First-principles data

We ran optB86b-vdW on r2SCAN geometries on Re migration by the vacancy mechanism in TaN (P-62m) (on Ta's site, paired with a vacancy of Ta) (remark: not checked against measurements; may not be converged with the cell's size) and found that its solute-vacancy binding energy (positive if they attract) is 0.66 eV.
We ran HSE06 on r2SCAN geometries on an O atom (bonded to 2 In and 1 Ga; 3.57 Å from the defect) at interstitial H (charge -1; as H on metal; nearest metals Ga at 1.7 Å, In at 2.1 Å, In at 2.1 Å, In at 2.9 Å and Ga at 3.2 Å) in amorphous In-Ga-Zn oxide (In:Ga:Zn = 3:2:1) (remark: such values missed their lab check; a learned potential made the glass; usually not the lowest form at this charge) and found that its quadrupole coupling C_Q of ¹⁷O is 5.41 MHz.
We ran rev-vdW-DF2 on the band of the antisymmetric Si-Cl stretch of Cl bonded to Si (2 modes per cell) at the reacting site after the step O-H* + O-Si(SiCl3)Cl2* → (O)2Si(SiCl3)Cl* + HCl (earlier: Si2Cl6 binds at O-H and loses Cl as HCl; SiCl3 = trichlorosilyl) on amorphous InGaZnO4 with 6.9 OH per nm² (1.2 nm² cell) (remark: not checked against measurements; one small patch, and a learned potential made the glass; the product may have lower forms) and found that its infrared intensity (per cell, field normal to the surface) is 48 km/mol.
When a C dangling bond (backed by three Si, a C adatom on the hollow site) near the interface of SiO2 on the polar faces of 4H-SiC (model 3) (0.5 Å into the amorphous SiO2 from interface 1, the Si face, (0001), of 4H-SiC against SiO2, total charge 0, reaction: C• + H2 → C-H + H) is calculated with RPBE (remark: one path at one site in one model; the products have a lower arrangement; no saddle lies above both ends; the same calculation in HSE06 missed its lab check), the reverse barrier is 0.27 eV.
When TaAl₃ (No. 139) (D0₂₂ structure, uniaxial strain (not stress) normal to (110), lateral lattice constrained) is calculated with RPBE, the true tensile stress (at 18% tensile strain) is 23.0 GPa, the true tensile stress (at 21% tensile strain) is 23.2 GPa, the true tensile stress (at 24% tensile strain) is 22.9 GPa and the true tensile stress (at 27% tensile strain) is 22.3 GPa.
When an As atom (bonded to 3 H, and to Co of the surface) of intact adsorbed AsH3 on bare Co(0001) (coverage 1.19 per nm²) is calculated with r2SCAN on r2SCAN+rVV10 geometries (remark: at best metastable, as a reacted form is lower), the Bader charge of As (ground state) is 0.75 e, the Bader charge of As (with the core hole, counting its charge) is 0.45 e and the adsorbate's gain of Bader electrons with the core hole (which overstates the charge transfer) is 0.73.
When Mo on Ge's site in Ge4SeS3 (P-1) (an ordered alloy, on the 2i site with 3 S neighbours at a mean 2.44 Å) is calculated with DD-RSH-CAM (remark: a charge may not be stable), the lowest stable charge is -2 e.
We ran HSE06 on r2SCAN+rVV10 geometries on Y/Nb co-substituted Pca2₁ HfO₂ (Y on 6.25% of cation sites, Nb on 6.25% of cation sites) (Hf₂₈Y₂Nb₂O₆₄ SQS supercell, one configuration, matched to the polar phase's (001) plane at +2% biaxial strain, own lowest-energy orientation) (remark: not checked against measurements) and found that its calculated band gap (counting any defect levels) is 4.68 eV.
We ran rev-vdW-DF2 on the elementary step HCHO* → CH₂* + O* on N(CH₃)₂-covered Mo(110) with 4.5 preadsorbed N(CH₃)₂ per nm² (slab area 1.12 × 10⁻¹⁴ cm² per cell) (remark: not checked against measurements; the layer rearranges into a higher form than its reference, and a lower one may exist) and found that its reaction energy (each species adsorbed separately) is -1.65 eV.
We ran ωB97M-V/SMD//B3LYP-D4 on H₃PO₄-assisted hydrolysis of the Si–Ge bond in the SiGe cluster model SiH₂(OH)-GeH₃ in aqueous solution (3 additional explicit water molecules, 1 M etchant, associative pathway, not the lowest path found) (remark: this method missed its lab check; ωB97M-V's barriers for Ge and SiGe are far above those from measured etch rates) and found that its Gibbs energy barrier at 25 °C (largest rise from the reactants or any minimum reached first) is 100.9 kJ/mol.
When a single Mn adatom on monolayer MoTe2 is calculated with transition-state theory on PBEsol with r2SCAN+rVV10's prefactor (remark: the same calculation in r2SCAN+rVV10 missed its lab check on barriers; a closer site of lower spin may have been missed), the rate per path of hopping in the easiest direction (25 °C) is 1.5e+07 s⁻¹, the rate per path of hopping in the easiest direction (100 °C) is 1.9e+08 s⁻¹, the rate per path of hopping in the easiest direction (250 °C) is 3.4e+09 s⁻¹ and the rate per path of hopping in the easiest direction (400 °C) is 1.7e+10 s⁻¹.
When Mg_Ta substitutional defect in amorphous Ta₇₅Si₂₅ (mean across local environments, one per site) is calculated with RPBE on r2SCAN geometries (remark: not checked against measurements; a learned potential made the glass; some hops end in hardly any well; sites were chosen for an easy hop of the host's atom), the barrier to hop into a neighbouring Ta vacancy is 0.15 eV and the activation energy of the vacancy hop relative to Ta's own (barrier difference less binding) is -0.69 eV.
When an added S atom at a regular Si-Si bond near the Si₄O₅N₂/Si(001) interface (0.1 Å deep in a-Si₄O₅N₂, measured from interface 2) is calculated with HISS (remark: one site in one model; a lower state of another sort isn't counted; the passivant doesn't stay bonded at the defect; includes a wider rearrangement of the stack; not checked against measurements), the binding energy (positive if bound) relative to a free S atom (charge 0 before and after) is 3.52 eV, the binding energy (positive if bound) relative to a free S atom (Fermi level at the VBM of Si) is 3.52 eV, the binding energy (positive if bound) relative to a free S atom (Fermi level at mid-gap of Si) is 3.52 eV and the binding energy (positive if bound) relative to a free S atom (Fermi level at the CBM of Si) is 3.52 eV.
We ran DFT (PBEsol) on the band of the Mo-N stretch of N bonded to two C and Mo (3 modes per cell) at the reacting site before the step O-Mo(NMe2)3* → O-MoH(NMe2)2* + MeN=CH2 (earlier: Mo(NMe2)4 binds at O-H and loses NMe2 as HNMe2) on SiO₂(101) (α-cristobalite, 4.9 single silanols/nm²) (computational cell 1.6 nm² in area) (remark: not checked against measurements; less sure, as it couples to atoms that were held) and found that its infrared intensity (per cell, field normal to the surface) is 15 km/mol.
We ran HSE06 hybrid DFT on interstitial H near the interface of orthorhombic Hf0.5Zr0.5O2(100) on amorphous Al2O3 (0.9 Å into the orthorhombic Hf0.5Zr0.5O2 from interface 2, bonded to 1 O at charge +1, bonded to 1 Al + 1 Hf + 1 Zr at charge -1) (remark: one site in one model; a metastable level; the H stays a proton, with its electrons on the stack's own atoms; this method missed its lab check; includes rebonding) and found that its vertical level above valence band of orthorhombic Hf0.5Zr0.5O2 (charge 0 to +1) is 3.60 eV, its relaxation energy after the vertical transition (charge 0 to +1) is 1.39 eV and its mass-weighted displacement ΔQ between the charge states (+1/0) is 4.8 amu^½ Å.
We ran LAK ΔSCF on r2SCAN geometries on an added Si atom (bonded to 8 Mo at 2.47 to 3.05 Å; 0.4 Å into the electrode from the electrode's outer plane) at Si on Mo's site (0.4 Å into the electrode from the electrode's outer plane) in a stack of monoclinic HfO₂(010) sandwiched between Mo(110) electrodes with 5.6 additional O atoms/nm² (remark: atoms' shifts narrowly missed their lab check; one small model of the interface; includes a wider rearrangement of the stack) and found that its core-level Si 2p binding energy (from the Fermi level, calibrated to one measured line) is 99.18 eV.
We ran dielectric-dependent r2SCAN hybrid on r2SCAN geometries on germanium on the arsenic sublattice at the As-core 90° Shockley partial dislocation in BAs (No. 216) (Burgers vector 1/6⟨112⟩, line along ⟨110⟩, glide plane (111), core structure: glide set, with the double-period reconstruction, one defect per 13.5 Å of line) (remark: the same calculation in r2SCAN missed its lab check in Si; the clean core has a lower form, which was corrected for; includes the potential of a charged line, which depends on the cell) and found that its binding energy to the dislocation (positive if they attract, charge -1) is 1.20 eV.
We ran HSE06 hybrid DFT on a nickel substitutional on bismuth in rhombohedral Bi₂Te₃ (No. 166) (remark: a further charge may be stable; this method missed its lab check) and found that its highest stable charge is 0.00 e.
We ran rev-vdW-DF2 on palladium incorporated at one Al lattice site 5.4 Å beneath the Al₃Ti(110) surface (Al-terminated) and found that its height of Pd above the clean surface's top atoms is -5.37 Å, its displacement of Pd from the lattice site is 0.02 Å, its distance from Pd to the nearest Al is 2.66 Å, its distance from Pd to the nearest Ti is 2.88 Å, its Bader charge of Pd is -1.94 e and its largest displacement of a host atom is 0.09 Å.
When an H atom (neighbours In at 1.92 Å (which has 5 O), In at 1.94 Å (5 O), In at 2.43 Å (6 O); nearest O at 2.44 and 2.58 Å) at interstitial H (charge -1; as H on metal; nearest metals In at 1.9 Å, In at 1.9 Å, In at 2.4 Å, In at 3.1 Å and In at 3.2 Å) in amorphous oxide of In and Ga in the atomic ratio 3:1 is calculated with LAK on r2SCAN geometries (remark: such values missed their lab check, which had only other elements; a learned potential made the glass; usually not the lowest form at this charge), the quadrupole coupling C_Q of ²H is 0.051 MHz and the field-gradient asymmetry η is 0.41.
When a silicon substitutional on aluminum neighboring an aluminum vacancy defect in wurtzite AlN (No. 186) (charge 0, spin 1, about C1 symmetry, nucleus: Si with 4 N at 1.69 to 1.80 Å, part of the defect, 5.01 Å from the atom with the most spin) is calculated with r2SCAN on HSE06 geometries, the net spin on the atom (in its Voronoi cell) is 0.000 electrons.
We ran HSE06 on r2SCAN+rVV10 geometries on Si-doped γ-InSe (space group R3m), 3.12% Si on the In sublattice, 5.3×10²⁰ cm⁻³ (bulk vdW solid, neutral dopant array, site coordinated by 3 Se plus 1 In in the upper half of the layer (z), undoped-host lattice parameters from r2SCAN+rVV10, site point group 3m, SOC off) (remark: not checked against measurements; another form is close in energy, and other methods may prefer it) and found that its dopant scattering potential for electrons (rms matrix element times cell volume, between states 0.94 Å⁻¹ apart and 0.76 eV from the band edge) is 40 eV Å³.
When the first transition state in the aqueous cleavage of the W-O bond of WO2(OH)-OWO2OH (a cluster model of WO3) by F⁻ (no further explicit waters, etchant at 1 mol/L, a path on which the metal first binds the new group; at this point: W-F forms and H transfer) is calculated with ωB97M-V/SMD//B3LYP-D4, the W-O Wiberg bond order (bond to the leaving group) is 0.77, the intrinsic atomic orbital charge on the central W is 2.11 e, the intrinsic atomic orbital charge on the leaving O is -0.83 e and the W-F Wiberg bond order (forming bond) is 0.14.
We ran HSE06-D3(BJ)//r2SCAN+rVV10 on the etch step (*NH)2(*O)Si(OH) + HF(g) + H2O(g) → (*NH)2SiF(OH) + *OH + H2O(g) (HF breaking the Si-O back bond, with H2O as the proton's relay) on Si₂N₂O (amorphous, surface groups per nm²: 1.7 NH₂, 3.4 OH, 3.4 NH) (Si site, starting coordination 2 O (1.62, 1.66 Å) + 2 N (1.70, 1.73 Å), rupture of the 1.66 Å bond, lateral cell area 1.18 nm²) (remark: its edge-sharing tetrahedra may be unusually reactive; one patch of a glass that a learned potential made; one site of one small amorphous model; the surface is metastable, as it has a lower form) and found that its calculated gap of the thin slab with its surface states (after the step, with any gaseous product gone) is 5.23 eV, its highest occupied level of the slab (after the step, with any gaseous product gone, relative to vacuum) is -6.65 eV and its lowest unoccupied level of the slab (after the step, with any gaseous product gone, relative to vacuum) is -1.42 eV.